Calculated properties

At the r2SCAN+rVV10 level, the band of the bend of CH bonded to two C and Ru (mixed with the C-C stretch of CH bonded to two C and Ru; the 2nd highest in wavenumber of 4 such; 2 modes per cell) at the reacting site after the step N-H* + RuCp2 → N-Ru(C5H5)* + CpH on β-Si3N4(0001) with 6.0 NH2 and 6.0 NH per nm² (1.5 nm² cell) (remark: such values missed their lab check in r2SCAN+rVV10; the product may have lower forms) shows a min. harmonic freq. in the band of 1055 cm⁻¹ and an ω_harm (highest mode of the band) of 1066 cm⁻¹.
According to harmonic transition-state theory on optB88-vdW//rev-vdW-DF2, the dissociation of adsorbed SiHC(CH3)(NCH3)2 into adsorbed SiC(CH3)(NCH3)2 and H on Ni/Si-terminated NiSi(010) (b < a < c setting) (remark: the same calculation in rev-vdW-DF2 missed its lab check on barriers; the surface itself rearranges; a pose that displaces a surface atom is lower) has a log10 of the reverse reaction rate per site in s⁻¹ at unit coverages and 300 °C of 8.8.
At the RPBE//rev-vdW-DF2 level, the reaction Rh(EtCp)(cod)* → Rh(EtCp)* + cod* on Rh(111) precovered with 5.7 NH per nm² (1.57 nm² cell, cod: 1,5-cyclooctadiene) (remark: the barrier may be too high, as the path starts above the reactants' lowest state; DFT didn't follow the whole path) shows an apparent activation energy relative to the gas-phase reactant of 3.60 eV.
At the r2SCAN+rVV10 level, the band of the antisymmetric Si-C stretch of CH3 bonded to Si (mixed with the rock of CH3 bonded to Si; 2 modes per cell) at the reacting site after the step SiMe3(NMe2) → SiMe3* + NMe2* on (-111)-oriented monoclinic ZrO2 with a bare surface (cell covering 1.3 square nanometres) (remark: the product may have lower forms) shows an average length of the stretching bonds of 1.867 Å, a Cartesian force constant of the bonded pair projected onto the bond axis of 14.8 eV/Å² and a band composition (share of the assigned motion) of 53 %.
At the r2SCAN level, an O atom (bonded to 1 In, 1 Ga and 1 Zn; 3.10 Å from the defect) at interstitial H (charge -1; as H on metal; nearest metals Zn at 1.8 Å, In at 2.0 Å, Zn at 2.6 Å, Ga at 2.8 Å and Ga at 2.9 Å) in amorphous In-Ga-Zn-O (In:Ga:Zn = 1:3:2) (remark: not checked against measurements; a learned potential made the glass; usually not the lowest form at this charge; without the cell's charged background, about 0.2 eV higher per unit of positive charge; with the core hole its sign may differ) shows an O 1s XPS binding energy shift (initial-state approximation) referenced to the mean of all O sites in the defect-free film of -0.23 eV and an O 1s binding energy shift without final-state effects, relative to the same atom in the absence of the defect of -0.24 eV.
At the LAK + Landauer transport level, Ti impurity at the bcc Mo Σ9 (221)[1-10] symmetric tilt GB (substitutional at Mo site, 3.36 solute atoms/nm²) (remark: the same calculation in r2SCAN missed its lab check on pure metals' clean boundaries; may not be converged) shows an excess specific resistance relative to the clean boundary of -0.090 fΩ m², a specific resistance of 0.854 fΩ m², an average reflection probability R of 49.6 % and a Landauer conductance per unit area of 0.5801 ×10¹⁵ S/m².
According to PBEsol, C diffusion along the Σ17 (410)[001] symmetric tilt grain boundary in fcc Cu (remark: the same calculation in r2SCAN missed its lab check) has an energy change on segregation from the lowest-energy site in bulk Cu (negative if energetically favourable) of -0.97 eV.
According to LDA, wurtzite Zn0.67Mg0.33O with 8.33% of the anions replaced by S (unstressed, disorder represented by a single Zn32Mg16O44S4 quasirandom cell) (remark: the same calculation in HSE06 missed its lab check) has a computed energy gap (counting any defect levels) of 1.55 eV.
According to optB88-vdW//rev-vdW-DF2, the reaction SiI2CH3* → CH3* + SiI2* on Si-terminated Mo5Si3(110) (remark: the same calculation in rev-vdW-DF2 missed its lab check) has a barrier height from the adsorbed reactant to the transition state of 1.26 eV.
At the RPBE//rev-vdW-DF2 level, the cleavage of CH2CCHNH2* into CH2CCHNH* and H* on the Al/Cu-terminated (101) surface of θ-phase CuAl2 (remark: not checked against measurements) shows a reaction energy with each species adsorbed separately of -0.39 eV.
At the r2SCAN level, 4H-SiC (space group P6₃mc) with 1.56% of the Si atoms replaced by Pb (7.6×10²⁰ cm⁻³) (periodic array of neutral dopants, hexagonal site next to 4 C, undoped r2SCAN lattice, site symmetry 3m) (remark: not checked against measurements; another form is close in energy, and other methods may prefer it) shows a lattice strain parallel to c on releasing the cell constraint of 0.315 %, a lattice strain ε_⊥c for an unconstrained cell of 0.318 %, a Δa/a per unit doping concentration of 4.19 Å³ and a computed shift in band-gap energy when only the dopants' lattice strain is included of 0.001 eV.
According to r2SCAN, Nb on Si's site at the 90° Shockley partial in Si (Fd-3m) (Burgers vector 1/6⟨112⟩, line along ⟨110⟩, glide plane (111), core structure: glide set, with the double-period reconstruction, one defect per 15.4 Å of line) has a d_min(Nb–X) in bulk, X = any neighboring atom, charge state 0 of 2.51 Å, a net charge on the niobium atom from Löwdin population analysis, for the bulk defect with total charge 0 of 0.60 e, a Hirshfeld magnetic moment of Nb in the bulk in charge state 0 of 0.73 μB and a bulk defect relaxation volume (q = 0) of 10.0 Å³.
According to r2SCAN, PtAl2 (Fm-3m) (fluorite-type structure, in compression along [100], other stresses relaxed) has a frequency of the softest non-translational phonon mode in a small supercell under 8% compressive strain (negative values denote imaginary modes) of 1.64 THz and a frequency of the softest non-translational phonon mode in a small supercell under 10% compressive strain (negative values denote imaginary modes) of 1.42 THz.
According to PBEsol on HSE06 geometries, Tc on Ti's site in rutile TiO2 (P42/mnm) (charge -1, spin 1, about D2h symmetry, nucleus: Ti with 6 O at 1.92 to 1.98 Å, 3.6 Å from the atom with the most spin, mean of 4 alike) (remark: not checked against measurements) has a nuclear quadrupole coupling constant C_Q of ⁴⁷Ti of 10.9 MHz.
At the r2SCAN+rVV10 level, the reaction F(g) → F(surface) on F/GaN(10-10) with 8.1 F atoms nm⁻² adsorbed on the originally clean surface (simulation cell with a 0.99 nm² cross-section parallel to the surface) (remark: not checked against measurements; a rebuilt layer, which a real surface needn't reach) shows an average reaction energy from zero to this coverage of -4.45 eV.
At the LC-ωPBE-D3(BJ)/SMD//B3LYP-D4 with no outer waters level, the aqueous conversion of [ScCl(H2O)5]²⁺ (octahedral, singlet) to [ScCl(H2O)6]²⁺ (pentagonal bipyramidal, singlet) (balanced by liquid water) (remark: not checked against measurements) shows a standard Gibbs energy change (ΔG°, 25 °C) of 18.3 kJ/mol.
At the LAK on r2SCAN geometries level, a Ga atom (neighbours O at 1.79, 1.82 and 1.85 Å; H at 1.84 Å; nearest metal Ga at 3.29 Å; 1.83 Å from the defect) at an O vacancy holding one H (charge 0; as H on metal; the missing O was bonded to 2 Ga and 1 Zn; nearest metals Ga at 1.8 Å, Ga at 1.8 Å, In at 3.0 Å, Zn at 3.1 Å and Zn at 4.0 Å) in low-density non-crystalline InGaZnO4 (mass density 5.24 g/cm³) (remark: not checked against measurements; a learned potential made the glass; the isotropic part lacks core polarization; this form is never the stable one in HSE06) shows an isotropic hyperfine parameter for ⁶⁹Ga of -13.7 MHz, a principal ⁶⁹Ga hyperfine coupling constant of smallest magnitude of -4.6 MHz, a gallium-69 principal hyperfine parameter A of intermediate magnitude of -18.0 MHz and a largest-magnitude principal value of the ⁶⁹Ga hyperfine tensor of -18.6 MHz.
At the r2SCAN level, Mn in place of Mo at the coincidence heterointerface of tetragonal MoSi2(110) and pure Ti(0001) (one impurity atom per 0.71 nm², near-coincidence match of 4:9 surface cells, in-plane rotation 0.1°, misfit accommodated by straining the titanium 2.8% and 2.5%) (remark: not checked against measurements; an idealized interface, with no sites tried inside the Ti; the conductor would break within itself first) shows a ΔE_seg^FS from substitutional bulk MoSi2 sites, solute on the Ti fracture surface (negative = bound) of 0.85 eV.
According to r2SCAN+rVV10, an S atom (in SH; bonded to H, and to Hf of the surface; accepting an H bond from O) of reacted H2S (split into SH (on Hf) and H (on O)) on bare amorphous HfO2 substrate (adsorbed at an areal density of 0.84/nm²) (remark: one small patch, and a learned potential made the glass; other products may be lower) has an interatomic distance between bonded S and H atoms of 1.34 Å, a d(S–Hf_surf) of 2.48 Å, a H···A contact length of the accepted hydrogen bond (D = O) of 2.64 Å and a z coordinate relative to the highest non-hydrogen atom of the slab without adsorbate of 0.6 Å.
According to HSE06, an O vacancy complexed with added hydrogen near the interface of a Si4O5N2 film with its Si(001) substrate (4.7 Å deep in a-Si4O5N2, measured from interface 1) (remark: one site in one model; not checked against measurements) has a hydrogen binding energy relative to the interstitial 4.3 Å inside amorphous Si4O5N2, with the Fermi level at the middle of the Si band gap (positive if bound) of 1.98 eV and an energy gained by binding H, relative to interstitial H 4.3 Å into a-Si4O5N2, for E_F at the Si conduction-band edge of 1.60 eV.
According to HSE06 on r2SCAN geometries, an O atom (bonded to 3 In; 3.61 Å from the defect) at interstitial H (charge +1; as a hydroxyl; nearest metals Zn at 2.3 Å, Zn at 2.3 Å, In at 2.5 Å, In at 2.6 Å and In at 2.7 Å) in amorphous In-Zn mixed oxide with a molar In-to-Zn ratio of 5:1 (remark: such values missed their lab check; a learned potential made the glass) has a ¹⁷O quadrupole coupling constant (C_Q) of 5.17 MHz.
According to r2SCAN, a Zn atom (bonded to 4 O; 2.63 Å from the defect) at interstitial H (charge -1; as a hydroxyl; nearest metals Ga at 2.2 Å, Ga at 2.5 Å, Zn at 2.6 Å, Zn at 2.6 Å and Zn at 2.9 Å) in amorphous Ga-Zn mixed oxide with a molar Ga-to-Zn ratio of 1:5 (remark: such values missed their lab check; a learned potential made the glass; it may ionize in a larger cell; metals trap two of the electrons, and in HSE06 such forms are almost never as stable as charge +1) has an electric quadrupole interaction constant C_Q(⁶⁷Zn) of 7.1 MHz and an electric-field-gradient (EFG) asymmetry η of 0.40.
At the HSE06 level, an O vacancy near the interface of orthorhombic Hf0.5Zr0.5O2(100) on amorphous SiO2 (0.7 Å into the orthorhombic Hf0.5Zr0.5O2 from interface 1) (remark: one site in one model; the defect moves or rebonds away from this site; this method missed its lab check) shows a Fermi energy, from the orthorhombic Hf0.5Zr0.5O2 VBM, at which charge states +2 and 0 are equally stable of 4.90 eV.
According to DD-PBE0 on HSE06 geometries, Mg at the Ge position (MgGe) in α-quartz GeO2 (P3121) (charge -1, spin 1/2, about C2 symmetry, nucleus: O with 2 Ge at 1.74 to 1.75 Å, 2.93 Å from the atom with the most spin, mean of 2 alike) has an a_iso(¹⁷O) of 0.84 MHz, a ¹⁷O dipolar hyperfine coupling T (A∥ = a_iso + 2T) of -3.10 MHz, an eQV_zz/h at the ¹⁷O nucleus of -7.78 MHz and a net unpaired spin inside the atomic Voronoi polyhedron of 0.015 electrons.